{"compound": "a-SiO₂ slab with 4.1 surface OH per nm²", "system": "reaction O-H* + Ru(EtCp)2 → O-Ru(EtCp)* + EtCpH (Ru(EtCp)2 = bis(ethylcyclopentadienyl)ruthenium) at a full inhibitor layer of acetic acid (bound by AcOH + OH* → C2H3O2* + H2O; 3.4 per nm²), less one molecule per cell,, lateral cell area 1.45 nm², under 10 Pa of gas", "method": "transition-state theory on optB88-vdW//r²SCAN+rVV10", "remark": "not checked against measurements; one patch of a glass that a learned potential made; the slab has a lower form; with estimated vibrations", "Ea(from adsorbed state, 250 °C) in the Arrhenius rate law [eV]": 1.82, "log k (base 10, k in s⁻¹) for the surface reaction from the adsorbed state at 250 °C": -6.4, "base-10 logarithm of the reverse rate coefficient in s⁻¹ at 250 °C": 5.6, "EA (Arrhenius) for volatile product desorption at 250 °C [eV]": 1.27, "base-10 logarithm of the product desorption rate constant in s⁻¹ at 250 °C": 5.5, "decadic logarithm of the reaction probability per incident molecule at 250 °C": -16.2}
{"compound": "amorphous Al2O3 with 7.2 OH per nm²", "system": "reaction O-H* + MoOF4 → O-MoOF3* + HF at a full inhibitor layer of acetic acid (bound by AcOH + OH* → C2H3O2* + H2O; 5.4 per nm²), less one molecule per cell,, 1.11 nm² cell, gas at 10 Pa", "method": "transition-state theory on optB88-vdW//r²SCAN+rVV10", "remark": "not checked against measurements; one patch of a glass that a learned potential made; the reference layer relaxed to a lower form; the slab has a lower form; with estimated vibrations", "Ea(from adsorbed state, 400 °C) in the Arrhenius rate law [eV]": 1.59, "log k (base 10, k in s⁻¹) for the surface reaction from the adsorbed state at 400 °C": 1.4, "base-10 logarithm of the reverse rate coefficient in s⁻¹ at 400 °C": 9.0, "decadic logarithm of the reaction probability per incident molecule at 400 °C": -9.2}
{"compound": "amorphous Si₃N₄ with surface densities of 4.3 NH₂ and 4.3 NH per nm²", "system": "reaction [C2H2N3]* + HfCl4 → Cl* + [C2H2N3]HfCl3 at a full inhibitor layer of 1,2,4-triazole (bound by triazole + NH2* → C2H2N3* + NH3; 3.4 per nm²), less one molecule per cell,, lateral cell area 1.16 nm², under 10 Pa of gas", "method": "transition-state theory on optB88-vdW//r²SCAN+rVV10", "remark": "not checked against measurements; from a constrained structure, not a true saddle; its edge-sharing tetrahedra may be unusually reactive; one patch of a glass that a learned potential made; the slab has a lower form; with estimated vibrations", "Ea(from adsorbed state, 250 °C) in the Arrhenius rate law [eV]": 2.28, "log k (base 10, k in s⁻¹) for the surface reaction from the adsorbed state at 250 °C": -8.9, "base-10 logarithm of the reverse rate coefficient in s⁻¹ at 250 °C": 3.7, "decadic logarithm of the reaction probability per incident molecule at 250 °C": -6.4}
{"compound": "clean TiN (100) facet", "system": "reaction Mo(C6H6)2 → C12H11Mo* + H* (by C-H scission, on the surface's metal atoms) at a full inhibitor layer of aniline (bound by aniline → C6H6N* + ½ H2; 4.5 per nm²), less one molecule per cell,, lateral cell area 1.78 nm², under 10 Pa of gas", "method": "transition-state theory on optB88-vdW//r²SCAN+rVV10", "remark": "not checked against measurements; other bonds change too; with estimated vibrations", "Ea(from adsorbed state, 250 °C) in the Arrhenius rate law [eV]": 1.02, "log k (base 10, k in s⁻¹) for the surface reaction from the adsorbed state at 250 °C": 2.9}
{"compound": "bare W(110)", "system": "reaction Ru(EtCp)2 → C14H17Ru* + H* (by C-H scission; Ru(EtCp)2 = bis(ethylcyclopentadienyl)ruthenium) at a full inhibitor layer of aniline (bound by aniline → C6H6N* + ½ H2; 2.0 per nm²), less one molecule per cell,, 1.48 nm² cell, gas at 10 Pa", "method": "transition-state theory on rev-vdW-DF2//r²SCAN+rVV10", "remark": "not checked against measurements; with estimated vibrations", "Ea(from adsorbed state, 250 °C) in the Arrhenius rate law [eV]": 0.37, "log k (base 10, k in s⁻¹) for the surface reaction from the adsorbed state at 250 °C": 9.5, "base-10 logarithm of the reverse rate coefficient in s⁻¹ at 250 °C": 4.6, "decadic logarithm of the reaction probability per incident molecule at 250 °C": 0.0}
{"compound": "clean Cu(111)", "system": "reaction HfI4 → HfI3* + I* at a full inhibitor layer of 3-hexyne (bound by hexyne → C6H9* + ½ H2; 2.7 per nm²), lateral cell area 1.48 nm², under 10 Pa of gas", "method": "transition-state theory on rev-vdW-DF2//r²SCAN+rVV10", "remark": "not checked against measurements; the inhibitors move aside, over an unknown barrier; with estimated vibrations", "Ea(from adsorbed state, 250 °C) in the Arrhenius rate law [eV]": 0.29, "log k (base 10, k in s⁻¹) for the surface reaction from the adsorbed state at 250 °C": 10.3, "base-10 logarithm of the reverse rate coefficient in s⁻¹ at 250 °C": 11.4, "log10(forward TOF / s⁻¹) at 250 °C, without the back reaction": 3.9}
{"compound": "Ru(0001), with a full layer of H in fcc hollows", "system": "reaction aniline → NHPh* + H* (by N-H scission), 1.01 nm² cell, gas at 10 Pa", "method": "transition-state theory on optB88-vdW//r²SCAN+rVV10", "remark": "r2SCAN+rVV10 missed its lab check on sticking probabilities", "Ea(from adsorbed state, 250 °C) in the Arrhenius rate law [eV]": 1.86, "log k (base 10, k in s⁻¹) for the surface reaction from the adsorbed state at 250 °C": -5.6, "base-10 logarithm of the reverse rate coefficient in s⁻¹ at 250 °C": 12.3, "decadic logarithm of the reaction probability per incident molecule at 250 °C": -15.5}
{"compound": "amorphous HfO2 with 6.7 OH per nm²", "system": "reaction O-H* + HfCp2Me2 → O-Hf(C5H5)2Me* + CH4 (HfCp2Me2 = bis(cyclopentadienyl)dimethylhafnium) at a full inhibitor layer of (dimethylamino)trimethylsilane (bound by SiMe3(NMe2) + H* → SiC3H9* + C2H7N; 2.5 per nm²), less one molecule per cell,, 1.19 nm² cell, gas at 10 Pa", "method": "transition-state theory on optB88-vdW//r²SCAN+rVV10", "remark": "not checked against measurements; one patch of a glass that a learned potential made; with estimated vibrations", "Ea(from adsorbed state, 250 °C) in the Arrhenius rate law [eV]": 1.16, "log k (base 10, k in s⁻¹) for the surface reaction from the adsorbed state at 250 °C": 0.0, "base-10 logarithm of the reverse rate coefficient in s⁻¹ at 250 °C": -6.7, "decadic logarithm of the reaction probability per incident molecule at 250 °C": -6.5}